Calculated properties

[DFT (r2SCAN)] GaAl7N8 (Cm, monoclinic), Mn-on-Al substitution (Mn_Al), chemically ordered alloy, 4b site, 4 N neighbors, mean bond length 1.89 Å: distance from the Mn atom to its nearest neighbour, N (charge +2) = 1.81 Å, displacement of the Mn atom from the lattice site (charge +2) = 0.01 Å, distance from the Mn atom to its nearest neighbour, N (charge +1) = 1.88 Å, displacement of the Mn atom from the lattice site (charge +1) = 0.04 Å, distance from the Mn atom to its nearest neighbour, N (charge 0) = 1.92 Å, displacement of the Mn atom from the lattice site (charge 0) = 0.02 Å